Calculated properties

| Crystal | Symmetry | Case | Functional | Remark | Transverse Lorentz-force magnetoresistance Δρ/ρ (mean over three axes, B × MFP = 100 T nm) [%] | Transverse Lorentz-force magnetoresistance Δρ/ρ (mean over three axes, B × MFP = 1000 T nm) [%] | Relative resistivity change from orbital motion in a longitudinal magnetic field, averaged over three axes at Bℓ = 100 T nm [%] | Relative resistivity change from orbital motion in a longitudinal magnetic field, averaged over three axes at Bℓ = 1000 T nm [%] |
|---|---|---|---|---|---|---|---|---|
| ZrCuSn | #62 | r2SCAN structure, axes b < a < c | HSE06 + Boltzmann transport with a constant mean free path | not checked against measurements | 1.3 | 41 | 0.73 | 22 |
| La2B3Br | #187 | r2SCAN structure | r²SCAN with spin–orbit coupling + Boltzmann transport with a constant mean free path | not checked against measurements | 4.5 | 100 | 2.0 | 30 |